GGA-PBEsol predicts that C diffusion along the coincidence interface of Mo(110) with bcc Ta(110) (matched at 9:8 surface cells, rotated by 19.5°, Ta strained by 1.1% and 1.1%) (remark: the same calculation in r2SCAN missed its lab check; an idealized interface; metastable, as the host can rebuild around the defect; the defect probably lies lower away from the interface; an atom of the conductor has entered the other material) has an energy of the C interstitial relative to the lowest-energy C configuration there of 0.00 eV.